First-principles data

crystal  symmetry  theory  result
AuSn  P21/m  HISS  density of electronic states g(E) within roughly 0.2 eV on either side of the Fermi level 0.328 states/eV per atom; mean carrier speed at the Fermi energy 11.96 10⁵ m/s
Pd2Ge  No. 129  DFT-r2SCAN  density of electronic states g(E) within roughly 0.2 eV on either side of the Fermi level 0.171 states/eV per atom; directionally averaged bare plasma frequency 3.210 eV; ω_p (basal plane) 3.390 eV; ω_p ∥ c 2.815 eV; bulk resistivity × MFP, directional mean 30.61 10⁻¹⁶ Ω m²; in-plane ρ_0 × λ (⊥ c) 26.16 10⁻¹⁶ Ω m²